DFT results

compound	case	theory	remark	result
bcc Mo bicrystal with Re at its Σ3 (110) twist boundary	replacing Mo at the most open boundary site, coverage of one solute atom per 0.84 nm²	DFT (r2SCAN)	this method missed its lab check	segregation energy from a substitutional site in bulk Mo (negative if bound) -0.13 eV
interfacial Ru in the Mo(110)/Si3N4(0001) coincidence interface (beta polymorph of Si3N4)	on the highest-compression Mo site, 1 solute per 1.05 nm², 15:2 surface-cell ratio, 19.5° in-plane rotation, Si3N4 under 3.6% and 1.5% strain	DFT (r2SCAN)	not checked against measurements; an idealized interface, with no sites tried inside the Si3N4	segregation energy from a substitutional site in bulk Mo (negative if bound) 0.10 eV
Ta at the Mo/TaN coincidence phase boundary, (110) plane of Mo against the N-terminated (0001) plane of WC-type TaN	substitution at the most open Mo site, coverage one solute per 1.05 nm², 15 and 14 surface cells matched, relative rotation 0.4°, TaN strained 1.4% and -0.7%	DFT (r2SCAN)	not checked against measurements; an idealized interface, with no sites tried inside the TaN	segregation energy from a substitutional site in bulk Mo (negative if bound) 0.09 eV
copper segregated at the Mo(110)∥TiN(001) coincidence interface	substitution at the most open Mo site, coverage one solute per 0.84 nm², 12 and 10 surface cells matched, relative rotation 26.2°, TiN strained -1.9% and -4.1%	DFT (r2SCAN)	not checked against measurements; an idealized interface, with no sites tried inside the TiN	segregation energy from a substitutional site in bulk Mo (negative if bound) -0.42 eV
Cl at the coincidence interface of Mo(110) with Ti(0001)	most stable interstitial site, one solute atom per 1.05 nm², matched at 15:14 surface cells, rotated by 0.4°, Ti strained by 1.4% and -0.6%	DFT (r2SCAN)	not checked against measurements; an idealized interface, with no sites tried inside the Ti; the partner has distorted; an atom of the other material was displaced	segregation energy from a substitutional site in bulk Mo (negative if bound) -4.40 eV
F at the Mo(110)/α-quartz SiO2(0001) coincidence interface with O-terminated SiO2	substituting for Mo 0.6 Å from the interface plane, towards the SiO2, one solute atom per 1.19 nm², matched at 17:6 surface cells, rotated by 4.7°, SiO2 strained by -0.9% and -4.3%	DFT (r2SCAN)	not checked against measurements; an idealized interface, with no sites tried inside the SiO2; the partner has distorted; the solute relaxes over 1 Å off that site	segregation energy from a substitutional site in bulk Mo (negative if bound) -4.30 eV
Re at the coincidence interface of Mo(110) with Si-terminated 3C-SiC(111)	substituting on the most open Mo site, one solute atom per 0.84 nm², matched at 6:5 surface cells, rotated by 19.5°, SiC strained by 2.3% and 0.2%	DFT (r2SCAN)	not checked against measurements; an idealized interface, with no sites tried inside the SiC	segregation energy from a substitutional site in bulk Mo (negative if bound) 0.25 eV
interfacial Re in the Mo(110)/Al2O3(0001) coincidence interface (alpha polymorph of Al2O3, Al-terminated)	Γ = 1/0.77 atoms/nm², 11:4 interface supercell, twisted by 7.1°, Al2O3 lattice strained 2.4% and -3.9%	DFT (PBEsol)	not checked against measurements; an idealized interface, with no sites tried inside the Al2O3; the cell's two interfaces act on each other across the thin layer	segregation energy from a substitutional site in bulk Mo (negative if bound) (most stable site) -0.35 eV